Computed values

HISS run on AlSiO3(10-10) (P-31m, no. 162), slab thickness = 8.2 Å finished: ionization energy = 7.22 eV
BEEF-vdW run on In2Ga2Se5Te (Cm, no. 8), nanosheet, thickness 1 layer (remark: doubtful) finished: ionization energy = 5.89 eV